With r2SCAN, we obtain for orthorhombic NiMnSi an αV/3 at 100 K of 5.7 ppm/K, an αV/3 at 200 K of 10.1 ppm/K, an αV/3 at room temperature of 11.8 ppm/K, an αV/3 at 400 K of 12.5 ppm/K, an αV/3 at 500 K of 12.9 ppm/K and an αV/3 at 700 K of 13.4 ppm/K.